| formula | space group | case | theory | remark | result |
|---|---|---|---|---|---|
| (101̄1) rhombohedral Ca₂LaAg₂Al₇ surface | R3̄m | top layer a half-occupied layer of La, then Al | r2SCAN meta-GGA | - | outer atoms move out from slab middle (La) -0.30 Å |
| (001) monoclinic BiAsN surface | Cm | top layer Bi, then As, from the bulk band edges | HSE06 hybrid DFT | - | electron affinity 3.4 eV |
| monoclinic ordered WSe₀.₅S₁.₅ | Pm | substitutional F on the Se site (F_{Se}) | r2SCAN+rVV10 with HSE06 band edges | - | zero phonon line (hole capture at charge 0) 0.78 eV; relaxation energy (hole capture at charge 0) 0.45 eV; mean phonon energy (hole capture at charge 0) 23 meV; lower bound on the Huang Rhys factor (hole capture at charge 0) 19.4; classical barrier to nonradiative capture (hole capture at charge 0) 0.06 eV |
| Au2(SeO3)2(SeO4) | Cmc21 | (010) surface, ending in Au2Se2O4 over Se, from the bulk band edges | r2SCAN+rVV10 | - | ionization potential 7.5 eV |
| trirutile-type magnesium bismuthate | - | substitutional Cr on the Mg site (Cr_{Mg}) | r2SCAN with HSE06 band edges | further charges may be stable | transition level above valence band (+3/+2) 0.46 eV; transition level below conduction band (+3/+2) 0.58 eV |
| La11Mn3C18 | R-3 | (11-20) surface, ending in half a plane of La over 3 C, from the bulk band edges | HSE06 hybrid DFT | - | electron affinity 1.7 eV |
| V3S | I-42m | (101) surface, ending in half a plane of S over V | r2SCAN meta-GGA | - | tensile surface stress averaged over directions 2.8 N/m |
| (101̄0) hexagonal Cs₃Cr₂Cl₉ surface | P6₃/mmc | top layer a half-occupied layer of Cs, then Cl, from the bulk band edges | r2SCAN+U+rVV10 | - | electron affinity 3.6 eV |
| corundum-type gallium sesquioxide | - | substitutional Mg on the Ga site (Mg_{Ga}) | DD-RSH-CAM | - | zero phonon line (electron capture at charge 0) 4.07 eV; relaxation energy (electron capture at charge 0) 1.64 eV; mean phonon energy (electron capture at charge 0) 53 meV; lower bound on the Huang Rhys factor (electron capture at charge 0) 30.6; classical barrier to nonradiative capture (electron capture at charge 0) 0.91 eV; emission peak if radiative (electron capture at charge 0) 2.43 eV |
| Y6Zn23 | Fm-3m | (111) surface, ending in Zn over 3 Zn | r2SCAN meta-GGA | - | work function 4.2 eV |
| (001) green phase Y-211 surface | - | top layer Ba, then O, from the bulk band edges | r2SCAN meta-GGA | - | ionization potential 3.9 eV |
| monoclinic Ca₂HfZrO₆ | P2₁/c | substitutional F on the O site (F_{O}), Wyckoff 4e, x = 0.35, y = 0.04, z = 0.25 | r2SCAN with HSE06 band edges | further charges may be stable | emission width at 300 K (hole capture at charge 0) 0.71 eV |
| (001) tetragonal La₂AuGaAl₆ surface | P4mm | top layer Ga, then 2 Al | r2SCAN meta-GGA | - | work function 4.6 eV |
| monoclinic hafnium(IV) oxide | P2₁/c | Ca–W complex (Ca_{Hf}–W_{Hf}) | HSE06 hybrid DFT | the host may rearrange around Ca_Hf–W_Hf(+3); the host may rearrange around Ca_Hf(0) | binding energy (positive if they attract) (Ca_Hf(0) + W_Hf(+2) + h⁺ → Ca_Hf–W_Hf(+3)) 0.38 eV |
| hexagonal CaIn₂P₂ | P6₃/mmc | substitutional As on the P site (As_{P}), growth conditions most conducive to defect formation | r2SCAN with HSE06 band edges | - | formation energy with Fermi level at valence band top (charge 0) 0.02 eV |
| (0001) hexagonal HfZrAu₂Ga₂ surface | P6̄m2 | top layer a half-occupied layer of Zr, then Ga | r2SCAN meta-GGA | - | work function 3.0 eV |
| InTaF6 | Fm-3m | (100) surface, ending in F over InTaF4, from the bulk band edges | HSE06 hybrid DFT | - | ionization potential 7.6 eV |
| stannite-type Cu₂HgGeS₄ | - | substitutional Cr on the Cu site (Cr_{Cu}), growth conditions most conducive to defect formation | r2SCAN with HSE06 band edges | - | formation energy with Fermi level in mid gap 1.49 eV |
| (110) anti-Th3P4-type La₄Bi₃ surface | - | top layer Bi, then La and, on the other side, top layer La, then Bi | r2SCAN+rVV10 | - | mean surface energy 0.95 J/m²; mean tensile surface stress averaged over directions 0.4 N/m |
| CaO2 | C2/c | C on O's site | HSE06 hybrid DFT | - | transition level above valence band (+2/0) 1.19 eV; transition level below conduction band (+2/0) 3.98 eV |
| GdFeO3-type barium zirconium trisulfide | - | vacant S site (Va_{S}), Wyckoff 4c, x = 0.5, y = 0.25, z = 0.56, in the chemical potential limit that most favors the defect | r2SCAN+rVV10 with HSE06 band edges | further charges may be stable | formation energy with Fermi level in mid gap -0.62 eV |
| alpha-quartz silicon(IV) oxide | P3₂21 | C–vacancy complex (C_{O}–Va_{O}) | HSE06 hybrid DFT | C_O–v_O(+2) has rearranged away from the named sites; the host may rearrange around C_O–v_O(+2); a lower state of C_O–v_O(+2) may be missing; C_O–v_O(+2) may not be converged | metastable transition level above valence band (+3/+2) 0.29 eV; metastable transition level below conduction band (+3/+2) 7.50 eV |
| beta-Fe₂O(PO₄) | I4₁/amd | - | r2SCAN meta-GGA | - | net moment 0.0 μB per atom |
| Cu6Zn3As4S12 | R3 | Mg on Cu's site, site 9b at 0.04 0.59 0, in the growth that favours it most | r2SCAN with HSE06 band edges | further charges may be stable | formation energy with Fermi level at valence band top (charge +1) 0.28 eV; formation energy with Fermi level at valence band top (charge 0) 1.32 eV; formation energy with Fermi level at valence band top (charge -1) 2.30 eV |